Simulation summary

| Compound | Symmetry | Case | Method | Result |
|---|---|---|---|---|
| rhombohedral Y3AlO6 (yttrium aluminum oxide) | R3 | (0001) plane strained biaxially by -1.6% | DFT-PBEsol | a-axis lattice constant 5.432 Å; cell length c 14.42 Å; crystal density 5.269 g cm⁻³; mean nearest-neighbour distance 2.015 Å; d_min(O–first shell) 1.922 Å; longest O bond length in the first coordination shell 2.368 Å |
| rhombohedral GeTe | - | - | DFT (LDA) | lowest optical phonon frequency at Γ (imaginary shown as negative) 88.12 cm^-1 |